Computed values

GaAsO4 (Pna21) was studied in r2SCAN, where its magnetic moment equals 0.00 μB per atom.
Al4CON2 (I-42m) was studied in r2SCAN, where its magnetic moment equals 0.00 μB per atom.
Within r2SCAN+rVV10, KNaCa3Co8Ge8 (I4mm) (remark: the magnetic order is undecided) is found to have a magnetic moment of 0.00 μB per atom.
Ca3Sn2As2Se2 (R-3m) was studied in r2SCAN+rVV10, where its magnetic moment equals 0.00 μB per atom.
In3Mo2Te4Se3 (P-6) was studied in r2SCAN+rVV10, where its magnetic moment equals 0.00 μB per atom.
Within r2SCAN+rVV10, CaIn2S4 (Fddd) is found to have a magnetic moment of 0.00 μB per atom.
Within r2SCAN, Li2Ti2Ge2O9 (P-3c1) is found to have a magnetic moment of 0.00 μB per atom.
Rb4Ag3Cl10 (I4/mmm) was studied in r2SCAN+rVV10, where its magnetic moment equals 0.00 μB per atom.
KSm3Ni2Cu6Si6As2 (P-4m2) was studied in r2SCAN (remark: 4f moments left out), where its magnetic moment equals 0.00 μB per atom.
Cs2Hf4Sb4ON (P4/mmm) was studied in r2SCAN, where its magnetic moment equals 0.00 μB per atom.
InS2 (C2/m) was studied in optB86b-vdW, where its magnetic moment equals 0.00 μB per atom.
Within PBEsol, CsBa16O16 (Cmmm) is found to have a magnetic moment of 0.00 μB per atom.
Li2TaGa (F-43m) was studied in r2SCAN, where its magnetic moment equals 0.00 μB per atom.
Within PBE0, Li47TcO23N (Pm) (remark: the magnetic order is undecided) is found to have a magnetic moment of 0.07 μB per atom.
Cd11Zn4AlPTe15 (Cm) was studied in HSE06, where its magnetic moment equals 0.00 μB per atom.
KMg3Ti2Sb3O15 (P-3) was studied in r2SCAN+rVV10, where its magnetic moment equals 0.00 μB per atom.
BaCaSi2N4 (P21/c) was studied in r2SCAN+rVV10, where its magnetic moment equals 0.00 μB per atom.
Within r2SCAN, Ta2O5 (P6/mmm) is found to have a magnetic moment of 0.00 μB per atom.
SrAu2F8 (I-4) was studied in r2SCAN+rVV10, where its magnetic moment equals 0.00 μB per atom.
Within r2SCAN, Nb6AuTe (Cmcm) is found to have a magnetic moment of 0.00 μB per atom.
Within r2SCAN, CsRu2As2 (I4/mmm) is found to have a magnetic moment of 0.00 μB per atom.
SmTe2I (Cmcm) was studied in r2SCAN+rVV10 (remark: 4f moments left out), where its magnetic moment equals 0.00 μB per atom.
Within r2SCAN, Al2SnSi2O8 (P-3) is found to have a magnetic moment of 0.00 μB per atom.
Nb2MoCN2 (Amm2) was studied in PBEsol, where its magnetic moment equals 0.00 μB per atom.
Cs2CuAlCl6 (P-1) was studied in HSE06, where its magnetic moment equals 0.00 μB per atom.
Within r2SCAN, Cu3Ir3S8 (R-3m) is found to have a magnetic moment of 0.00 μB per atom.
Within PBEsol, low-temperature LaIr2Si2 is found to have a magnetic moment of 0.00 μB per atom.
PdCu5Sb3 (Pmmn) was studied in r2SCAN, where its magnetic moment equals 0.00 μB per atom.
Mg2SnGe5Se12 (P312) was studied in r2SCAN, where its magnetic moment equals 0.00 μB per atom.
Within HSE06, Cs4BeGa3Ti3O12(AsO4) (P21) is found to have a magnetic moment of 0.00 μB per atom.
YScO2(O2) (Cm) was studied in r2SCAN, where its magnetic moment equals 0.00 μB per atom.
Within r2SCAN, Zr31SbO64 (I-4m2) is found to have a magnetic moment of 0.00 μB per atom.